DFT results

rev-vdW-DF2 with spin-orbit coupling run on 3-layer stack of InSe in AbbA BccB AbbA stacking, stacking written from the bottom layer up, anion sites capitalized, field-effect doping with two symmetric gates, 300 K electronic temperature, no relaxation upon doping, top vacuum referenced to bottom vacuum, both extrapolated to the midpoint between the two surface atomic planes (remark: the same calculation in r2SCAN+rVV10 missed its lab check) finished: potential jump when doped with 3×10¹³ e⁻/cm² = 0.0 mV
DFT-LDA run on a parallel bilayer of H-MoTe2 in AbA BcB stacking, sites lettered from the bottom, anions in capitals, doped by two symmetric gates, carriers at 300 K, atoms held fixed, steps are vacuum above minus below, each extrapolated to the plane midway between the outermost atoms (remark: the same calculation in r2SCAN+rVV10 missed its lab check) finished: potential jump when doped with 3×10¹³ e⁻/cm² = -40.0 mV
DFT-LDA run on two-layer SnSe2 with antiparallel alignment and atomic planes ordered AbC AcB from bottom to top, stacking written from the bottom layer up, anion sites capitalized, field-effect doping with two symmetric gates, 300 K electronic temperature, no relaxation upon doping, top vacuum referenced to bottom vacuum, both extrapolated to the midpoint between the two surface atomic planes (remark: the same calculation in r2SCAN+rVV10 missed its lab check) finished: potential jump when doped with 3×10¹³ e⁻/cm² = 0.8 mV
rev-vdW-DF2 run on AbA BcB-stacked MoS2 bilayer at 0° twist, stacking written from the bottom layer up, anion sites capitalized, field-effect doping with two symmetric gates, 300 K electronic temperature, no relaxation upon doping, top vacuum referenced to bottom vacuum, both extrapolated to the midpoint between the two surface atomic planes (remark: the same calculation in r2SCAN+rVV10 missed its lab check) finished: potential jump when doped with 3×10¹³ e⁻/cm² = -22.8 mV
DFT-LDA run on AbA BcB-stacked MoSe2 bilayer at 0° twist, stacking written from the bottom layer up, anion sites capitalized, field-effect doping with two symmetric gates, 300 K electronic temperature, no relaxation upon doping, top vacuum referenced to bottom vacuum, both extrapolated to the midpoint between the two surface atomic planes (remark: the same calculation in r2SCAN+rVV10 missed its lab check) finished: potential jump when doped with 3×10¹³ e⁻/cm² = -40.2 mV